Computed values

MS2 gives Hf₂Pd₃Ag [P4mm, #99] (uniaxial [001] strain of +1%, laterally clamped) a density of states N(E) averaged over approximately E_F ± 0.2 eV of 0.380 states/eV per atom.

LDA gives BeCN₂ [I4̄m2, #119] a conduction-band effective mass of 0.77 m₀.